DFT results

Q: What does r²SCAN+rVV10 give for tetragonal (P42/nmc) HfO2 with Pb on 6.25% of the cation sites and compensating vacancies on 3.12% of the O sites (stress-free, one quasi-random Hf30Pb2O62 cell) (remark: not checked against measurements; the tetragonal cell is distorted, and is tetragonal only on average)?
A: The Hill-averaged bulk modulus is 212 GPa and the shear modulus (Voigt–Reuss–Hill average) is 81 GPa.

Task: estimate the DFT-LDA result for ferroelectric orthorhombic (Pca2_1) Hf0.25Zr0.75O2 with 1.56% uncompensated oxygen vacancies (per O site) (no applied stress, one SQS realization with cell contents Zr24Hf8O63) (remark: not checked against measurements).
Answer: Hill-averaged bulk modulus 222 GPa and shear modulus (Voigt–Reuss–Hill average) 111 GPa

Q: What does r²SCAN+rVV10 give for tetragonal (P42/nmc) ZrO2 with Sn on 6.25% of the cation sites (stress-free, one quasi-random Zr30Sn2O64 cell) (remark: not checked against measurements)?
A: The Hill-averaged bulk modulus is 183 GPa and the shear modulus (Voigt–Reuss–Hill average) is 71 GPa.

Task: estimate the DFT-LDA result for boron-doped Hf0.5Zr0.5O2 in the polar Pca2_1 phase, B on 12.5% of cation sites with compensating V_O on 3.12% of O sites (no applied stress, one SQS realization with cell contents Hf14Zr14B4O62) (remark: not checked against measurements).
Answer: Hill-averaged bulk modulus 183 GPa and shear modulus (Voigt–Reuss–Hill average) 81 GPa

Q: What does DFT (r2SCAN) give for polar orthorhombic (Pca21) ZrO2 with V on 12.5% of the cation sites and N on 6.25% of the anion sites (stress-free, one quasi-random Zr28V4O60N4 cell) (remark: not checked against measurements; the polar phase is strongly distorted; a more distorted form of the stress-free polar phase is lower)?
A: The Hill-averaged bulk modulus is 177 GPa and the shear modulus (Voigt–Reuss–Hill average) is 74 GPa.

Q: What does DFT-LDA give for ZrO2 (polar orthorhombic, Pca2_1) with Y on 6.25% of cation sites and O-site vacancies of which 1.56% of O sites are compensating and 3.12% uncompensated (no applied stress, one SQS realization with cell contents Zr30Y2O61) (remark: not checked against measurements)?
A: The Hill-averaged bulk modulus is 211 GPa and the shear modulus (Voigt–Reuss–Hill average) is 97 GPa.

Task: estimate the DFT (r2SCAN) result for polar orthorhombic (Pca21) ZrO2 with La on 12.5% of the cation sites and compensating vacancies on 3.12% of the O sites, with the dopants clustered on neighbouring sites (stress-free, Zr28La4O62 cell) (remark: not checked against measurements; the polar phase is strongly distorted; uncertain, as one strain is very soft).
Answer: Hill-averaged bulk modulus 131 GPa and shear modulus (Voigt–Reuss–Hill average) 42 GPa

Task: estimate the r²SCAN+rVV10 result for tetragonal (P42/nmc) Hf0.5Zr0.5O2 doped with Nb on 12.5% of the cation sites and charge-compensating vacancies on 3.12% of the cation sites (no applied stress, one SQS realization with cell contents Zr14Hf13Nb4O64) (remark: not checked against measurements; the tetragonal cell is distorted, and is tetragonal only on average).
Answer: Hill-averaged bulk modulus 190 GPa and shear modulus (Voigt–Reuss–Hill average) 52 GPa